Calculated properties

| Compound | Symmetry | Theory | Result |
|---|---|---|---|
| KBaMo2O6 | F-43m | PBE+U | computed minimum direct energy gap 1.25 eV |
| orthorhombic MoPt3 | Pmmm | DFT (r2SCAN) | E_f -0.27 eV per atom |